Formula & Functional & Remark & Result \\
\hline
fcc Ag(111)/tetragonal Ag2BaGeS4(100) interface & r2SCAN+rVV10 & this method failed a lab check: work of separation & work of separation 0.908 J/m² \\
L12 NbRh3(100)/scheelite-type CaZnF4(001) interface & r2SCAN+rVV10 & - & shortest distance across 2.02 Å; interface dipole -0.443 eV \\
cubic NdSe(100)/monoclinic Pb2O3(10-1) interface & r2SCAN+rVV10 & this method failed a lab check: work of separation & work of separation 3.80 J/m² \\
orthorhombic CaZrO3(010)/tetragonal BaTiO3(100) interface & r2SCAN+rVV10 & - & work of separation 2.94 J/m²; shortest distance across 1.91 Å; interface dipole -2.13 eV \\